Task: estimate the HSE result for TaMoS<sub>4</sub> in P-6m2.
Answer: density of states within about 0.2 eV of the Fermi energy 0.306 states/eV per atom

Q: What does SOGGA give for Ru<sub>5</sub>TaSi<sub>4</sub> in P4/mmm?
A: The density of states within about 0.2 eV of the Fermi energy is 0.360 states/eV per atom.